DFT results

## Si3H8(ads) → SiH3SiH2SiH2(ads) + H(ads) on Si-terminated CoSi2(111), iPr-dad-precovered at 0.7 nm⁻², 1.49 nm² cell, iPr-dad: 1,4-diisopropyl-1,4-diazabutadiene
RPBE//rev-vdW-DF2 results
remark: the clean surface's cell may differ in width; the clean surface's value is doubtful
TS energy shift, covered minus clean surface, gas-referenced: 0.28 eV

## SiHCl3* dissociation into SiCl3* and H* on Si-terminated NbSi2(10-12) with 9.1 preadsorbed Cl atoms per nm², A = 1.53 nm²
r2SCAN+rVV10//rev-vdW-DF2 results
remark: the same calculation in rev-vdW-DF2 missed its lab check on clean surfaces' barriers; the layer has a lower arrangement that the search missed; the surface itself rearranges; counts from the reactant's rearranged layer; the top may be too high, as its layer is in a higher form than the reactant's; the search may have missed a lower arrangement of the layer; may include a further rebuilding of the surface; the clean surface's value is doubtful
TS energy shift, covered minus clean surface, gas-referenced: 1.77 eV

## reaction Rh(C2H4)2(acac)* → Rh(C2H4)(acac)* + C2H4* on Rh(111) precovered with 5.7 NH per nm², 1.57 nm² cell, acac: acetylacetonate
optB88-vdW//rev-vdW-DF2 results
remark: the same calculation in rev-vdW-DF2 missed its lab check on clean surfaces' barriers; the barrier may be far too high, as the path may not begin at the reactant's lowest pose; DFT didn't follow the whole path; it binds differently on the clean surface; the clean surface's value is doubtful
TS energy shift, covered minus clean surface, gas-referenced: 2.01 eV

## reaction Ru(CH2CHCH2)2(cod)* + O* → Ru(CH2CHCH2)(cod)* + CH2CHCH2O* on Ru(0001) precovered with 7.5 O per nm², 1.59 nm² cell, cod: 1,5-cyclooctadiene
optB88-vdW//rev-vdW-DF2 results
remark: the same calculation in rev-vdW-DF2 missed its lab check on clean surfaces' barriers; the barrier may be too high, as the path starts above the reactants' lowest state; only an estimate, as no saddle converged; the clean surface's cell may differ in width; the clean surface's value is doubtful
TS energy shift, covered minus clean surface, gas-referenced: 0.58 eV